Calculations on CoLaPdSi2 (I-4m2) with DFT-r2SCAN yield a main component Vzz of the EFG tensor at La of -1.82 ×10²¹ V/m², an EFG asymmetry parameter η at the La site of 0.04, a magnitude of the La quadrupole coupling constant of 9.07 MHz, a highest ν_NQR(La) of 1.94 MHz, a main component Vzz of the EFG tensor at Co of -1.71 ×10²¹ V/m² and an EFG asymmetry parameter η at the Co site of 0.02. With DFT-r2SCAN, we obtain for Ca2CuPd4Sb3 (P-4m2) a main component Vzz of the EFG tensor at Ca of 0.39 ×10²¹ V/m², an EFG asymmetry parameter η at the Ca site of 0.17, a magnitude of the Ca quadrupole coupling constant of 0.387 MHz, a highest ν_NQR(Ca) of 0.083 MHz, a main component Vzz of the EFG tensor at Cu of 2.33 ×10²¹ V/m² and an EFG asymmetry parameter η at the Cu site of 0.00. Calculations on C24H38Br2NiO2P2 (P-1) with r2SCAN+rVV10 yield a main component Vzz of the EFG tensor at Ni of -13.1 ×10²¹ V/m², an EFG asymmetry parameter η at the Ni site of 0.44, a magnitude of the Ni quadrupole coupling constant of 51.3 MHz, a highest ν_NQR(Ni) of 26.5 MHz, a main component Vzz of the EFG tensor at P of 12.6 ×10²¹ V/m² and an EFG asymmetry parameter η at the P site of 0.58. With DFT-r2SCAN, we obtain for Pt5Ru4V4 (I4/m) a main component Vzz of the EFG tensor at V of -0.70 ×10²¹ V/m², an EFG asymmetry parameter η at the V site of 0.58, a magnitude of the V quadrupole coupling constant of 0.886 MHz, a highest ν_NQR(V) of 0.183 MHz, a main component Vzz of the EFG tensor at Ru of 2.38 ×10²¹ V/m² and an EFG asymmetry parameter η at the Ru site of 0.69. Calculations on C22H28Br2N4O2PtS2 (P-1) with r2SCAN+rVV10 yield a main component Vzz of the EFG tensor at O of -15.3 ×10²¹ V/m², an EFG asymmetry parameter η at the O site of 0.11, a magnitude of the O quadrupole coupling constant of 9.47 MHz, a highest ν_NQR(O) of 2.83 MHz, a main component Vzz of the EFG tensor at S of 18.6 ×10²¹ V/m² and an EFG asymmetry parameter η at the S site of 0.29. With r2SCAN+rVV10, we obtain for Na2PaS6U2 (C2/m) a main component Vzz of the EFG tensor at Na of -0.106 ×10²¹ V/m², an EFG asymmetry parameter η at the Na site of 0.11, a magnitude of the Na quadrupole coupling constant of 0.267 MHz and a highest ν_NQR(Na) of 0.134 MHz. With DFT-r2SCAN, we obtain for CaGaSn (P63/mmc) a main component Vzz of the EFG tensor at Ga of 4.16 ×10²¹ V/m², an EFG asymmetry parameter η at the Ga site of 0.00, a magnitude of the Ga quadrupole coupling constant of 17.2 MHz, a highest ν_NQR(Ga) of 8.61 MHz, a main component Vzz of the EFG tensor at Sn of -8.13 ×10²¹ V/m² and an EFG asymmetry parameter η at the Sn site of 0.00. Calculations on Bi2EuPd2 (P4/nmm) with r2SCAN+rVV10 yield a main component Vzz of the EFG tensor at Eu of 1.53 ×10²¹ V/m², an EFG asymmetry parameter η at the Eu site of 0.10, a magnitude of the Eu quadrupole coupling constant of 33.4 MHz and a highest ν_NQR(Eu) of 10.0 MHz. Calculations on Ga4Nb2Y (I4/mmm) with DFT-r2SCAN yield a main component Vzz of the EFG tensor at Ga of -8.32 ×10²¹ V/m², an EFG asymmetry parameter η at the Ga site of 0.04, a magnitude of the Ga quadrupole coupling constant of 34.4 MHz and a highest ν_NQR(Ga) of 17.2 MHz. With DFT-r2SCAN, we obtain for ordered Mg0.25Zn0.75Ag (P4/mmm) a main component Vzz of the EFG tensor at Mg of -0.13 ×10²¹ V/m², an EFG asymmetry parameter η at the Mg site of 0.00, a magnitude of the Mg quadrupole coupling constant of 0.613 MHz, a highest ν_NQR(Mg) of 0.184 MHz, a main component Vzz of the EFG tensor at Ag of -0.98 ×10²¹ V/m² and an EFG asymmetry parameter η at the Ag site of 0.37. Calculations on O6PbSbTa (P-31c) with DFT-r2SCAN yield a main component Vzz of the EFG tensor at Sb of 1.51 ×10²¹ V/m², an EFG asymmetry parameter η at the Sb site of 0.00, a magnitude of the Sb quadrupole coupling constant of 19.8 MHz, a highest ν_NQR(Sb) of 5.95 MHz, a main component Vzz of the EFG tensor at O of 6.05 ×10²¹ V/m² and an EFG asymmetry parameter η at the O site of 0.54. Calculations on RhCuSn4 (I4/mcm) with DFT-r2SCAN yield a main component Vzz of the EFG tensor at Rh of -1.63 ×10²¹ V/m², an EFG asymmetry parameter η at the Rh site of 0.00, a main component Vzz of the EFG tensor at Cu of -3.74 ×10²¹ V/m², an EFG asymmetry parameter η at the Cu site of 0.00, a magnitude of the Cu quadrupole coupling constant of 19.9 MHz and a highest ν_NQR(Cu) of 9.96 MHz.